compound, symmetry, functional, logarithmic volume derivative of the magnetic moment, bulk modulus (K) [GPa]
strontium aluminum tin oxide Sr3Al2SnO9, "P-3m1, trigonal", r²SCAN, 0.23, 164
scandium germanide Sc5Ge4, "C2/m, monoclinic", r²SCAN, 0.75, 89.8